Simulation summary

revPBE+D3(BJ) predicts that the (112̄0) face of In₂PSb in R3m, #160 (8.9-Å-thick slab) (remark: doubtful: it includes the strain energy of another functional's geometry) has an E_surf of 0.6 J m⁻². r2SCAN predicts that the (112̄0) face of Sn₅SeTe₄ in R3̄m, #166 (8.8-Å-thick slab) (remark: doubtful: it includes the strain energy of another functional's geometry) has an E_surf of 0.2 J m⁻². SevenNet-0 (machine-learned potential) predicts that the (110) surface of ScCoSn in Fmmm (6.8 Å film) has an E_surf of 1.0 J m⁻². PBEsol gives the (11-20) surface of InAlNSb in P3m1 (9.7 Å film) an E_surf of 0.2 J m⁻². PBE predicts that the (112̄0) face of ScGaMgO₄ in R3m, #160 (6.7-Å-thick slab) has an E_surf of 1.1 J m⁻². MACE-MPA-0 (machine-learned potential) predicts that the (010) face of Pb₃HgSeTe₃ in Amm2, #38 (12.1-Å-thick slab) has an E_surf of 0.1 J m⁻². revPBE+D3(BJ) gives the (101̄0) face of wurtzite gallium arsenide in P6₃mc, #186 (10.3-Å-thick slab) (remark: doubtful: it includes the strain energy of another functional's geometry) an E_surf of 0.8 J m⁻². Measurements on GaAs (F-43m) find a surface energy of 0.76 J/m² (single crystal, (110) face, double cantilever beam). r2SCAN gives the (110) surface of half-Heusler TiPtGe in F-43m (4.2 Å film) an E_surf of 2.0 J m⁻².